Computed values

| Formula | Space group | experimental value | Functional | Remark | Bulk over shear modulus | Longitudinal sound speed [km/s] | Transverse sound speed [km/s] | Mean sound speed [km/s] | Debye temperature [K] | Minimum lattice thermal conductivity [W/(m K)] |
|---|---|---|---|---|---|---|---|---|---|---|
| orthorhombic manganese | Cmcm | Mn (complex cubic, I-43m): transverse speed of sound 3332 m/s, or 3.332 km/s (polycrystal); Mn (α, I-43m): longitudinal speed of sound 5560 m/s (293 K), Debye temperature 418 K (0 K, calorimetric) | DFT-r2SCAN | metallic, and in good metals electrons carry most of the heat | 1.73 | 4.54 | 2.60 | 2.88 | 349 | 0.89 |
| hexagonal ZrPt3Al2 | P6_3/mmc | - | DFT-r2SCAN | metallic, and in good metals electrons carry most of the heat | 2.52 | 4.80 | 2.45 | 2.74 | 323 | 0.84 |
| trigonal GeAsTe3 | P-31m | - | r²SCAN+rVV10 | - | 1.93 | 2.86 | 1.58 | 1.76 | 168 | 0.34 |
| monoclinic La6P3TeS2 | C2/m | - | r²SCAN+rVV10 | metallic, and in good metals electrons carry most of the heat | 1.77 | 4.91 | 2.79 | 3.10 | 304 | 0.63 |